formula & space group & case & functional & remark & result \\
\hline
AlTaO4 & C2/m & (110) surface, 7.2 Å film & PET-OMAD-S+D3(BJ) (machine-learned potential) & - & surface energy 1.2 J/m2 \\
MnAu$_{2}$Al & Fm-3m, No. 225 & (110)-oriented surface, 6.8 Å film & DFT-PBE & - & net moment 1.0 μB/atom \\
AuCuSn$_{2}$ & - & (010) surface slab, about 11 Å thick ({0001} on the underlying hexagonal axes), with In for the outermost Sn & DFT-r2SCAN & - & work function 4.1 eV \\
Zn$_{5}$Se$_{4}$Te & I-4m2, No. 119 & (100)-oriented surface, 6.1 Å film & DFT-PBEsol & - & mean distance to the nearest neighbour 2.419 Å; distance between the film's outermost nuclei 4.643 Å; shortest distance between two atoms 2.389 Å \\
bcc Fe & - & - & DFT-PBE & doubtful & spin polarisation near the Fermi level 22.88 % \\
ScAgS$_{2}$ & R3m, No. 160 & (11-20)-oriented surface, 3.7 Å film & DFT-PBEsol & - & mean distance to the nearest neighbour 2.426 Å; distance between the film's outermost nuclei 2.306 Å; shortest distance between two atoms 2.407 Å \\
hexagonal diamond (C) & - & (10-10)-oriented surface, 10.8 Å film, hydrogen-capped & r2SCAN+D4 & - & ionization energy 3.0 eV \\
LaTiNO$_{2}$ & I2$_{1}$2$_{1}$2$_{1}$, No. 24 & - & DFT-HSE06 & - & calculated widest gap near the Fermi level 2.282 eV; calculated gap between filled and empty levels 2.282 eV \\
orthorhombic PtSi & - & (100)-oriented surface, 8.4 Å film & DFT-PBEsol & - & surface energy 1.8 J/m2 \\
ZrN & P6$_{3}$/mmc, No. 194 & - & DFT (LDA) & - & density of states within about 0.2 eV of the Fermi level 0.256 states/eV per atom \\
Co$_{2}$Cu & C2/m, No. 12 & (001)-oriented surface, 11.3 Å film & DFT-PBEsol & - & density of states within about 0.2 eV of the Fermi level 0.982 states/eV per atom; spin polarisation near the Fermi level -66.15 %; largest spin moment on one atom 1.824 μB \\
phenacite-type Ge$_{3}$N$_{4}$ & - & (0001)-oriented surface, 7.7 Å film & revPBE+D3(BJ) & doubtful: it includes the strain energy of another functional's geometry & surface energy 2.3 J/m2 \\
AlBAsSb & R3m & - & DFT-PBE & - & lattice constant a 3.876 Å; lattice constant c 19.90 Å; density 4.512 g/cm³; mean distance to the nearest neighbour 2.345 Å; shortest distance between two atoms 2.291 Å \\
TaNb$_{3}$N$_{4}$ & Pmm2, No. 25 & neutral Nb monovacancy (site 1 of 3), 32-atom cell & DFT-HSE06 & doubtful & net spin moment of the cell 0.003 μB; largest spin moment on one atom 0.002 μB \\
AuInSn & I4mm, No. 107 & (110)-oriented surface, 11.6 Å film & DFT-PBE & - & surface energy 0.3 J/m2 \\
Y$_{4}$AsO$_{4}$Cl & P2/m, No. 10 & N incorporated on the O sublattice (site 1 of 2), 25% N & DFT-PBE & doubtful: the moment doesn't fit the electron count, so bands are partly filled on this k-mesh & calculated widest gap near the Fermi level 0.739 eV; calculated gap between filled and empty levels 0.000 eV \\